Formula & System & Method & Remark & Result \\
\hline
interstitial H in a-InGaZnO$_{4}$ at a reduced density of 5.24 g/cm³ & mean over 4 sites with 1 Ga around the site & HSE06 hybrid DFT & a learned potential made the glass; not checked against measurements; in r2SCAN it would probably ionise first at some sites; a larger cell would probably lower r2SCAN's barrier at some sites & lowest saddle-point energy relative to the metal-bound H state for a single hop to a hydroxyl, q = -1 1.30 eV \\
single H trapped at an O vacancy in amorphous In–Zn–O with an In:Zn cation ratio of 5:1 & mean over sites & DD-PBE0 & a learned potential made the glass; not checked against measurements; only 10 of 21 sites gave a value; in r2SCAN it would probably ionise first at most sites & minimum single-hop migration barrier of H among metal sites, q = +1 1.53 eV \\
an O vacancy in amorphous In-Ga-Zn oxide (In:Ga:Zn = 1:4:1) & mean over 6 sites with 3 Ga around the O site & HSE06 hybrid DFT & a learned potential made the glass; not checked against measurements & E$_{m}$,min for one vacancy hop, q = +2 0.76 eV \\
interstitial H in non-crystalline Ga-Zn oxide of metal ratio Ga:Zn = 1:5 & mean over sites & HSE06 (relaxed in HSE06) & a learned potential made the glass; not checked against measurements & minimum single-hop proton migration barrier to another O, q = +1 0.78 eV; minimum single-hop migration barrier of H among metal sites, q = -1 0.83 eV \\
O vacancy occupied by two H in amorphous In-Ga-Zn oxide with In:Ga:Zn = 5:1:3 & mean over sites & HISS & a learned potential made the glass; not checked against measurements & minimum single-hop migration barrier of H among metal sites, q = 0 0.94 eV \\
O vacancy occupied by two H in amorphous In-Ga oxide with In:Ga = 1:5 & mean over sites & HSE06 hybrid DFT & a learned potential made the glass; not checked against measurements & minimum single-hop migration barrier of H among metal sites, q = 0 0.99 eV; minimum elementary-step reaction barrier from two metal-coordinated H to one metal-coordinated H plus a hydroxyl (defect charge 0) 1.24 eV; lowest single-hop energy barrier to association of two cation-bound H atoms into H$_{2}$ at net charge 0 1.54 eV \\
O vacancy occupied by two H in amorphous In-Ga-Zn oxide with In:Ga:Zn = 3:2:1 & mean over sites & HSE06 (relaxed in HSE06) & a learned potential made the glass; not checked against measurements; in r2SCAN it would probably ionise first at some sites; a larger cell would probably lower r2SCAN's barrier at some sites & lowest single-hop energy barrier to association of two cation-bound H atoms into H$_{2}$ at net charge 0 1.34 eV \\
V_O defect in amorphous In-Zn oxide, In/Zn = 1/3 & mean over 4 sites with 2 In + 2 Zn around the O site & HSE06 hybrid DFT & a learned potential made the glass; not checked against measurements & E$_{m}$,min for one vacancy hop, q = +2 1.04 eV \\